Computed values

## Al(C₂H₅)₂F on Al/Ru-terminated RuAl(110)
rev-vdW-DF2 results
C-C bond length within the adsorbate: 1.53 Å
Al-F bond length within the adsorbate: 1.82 Å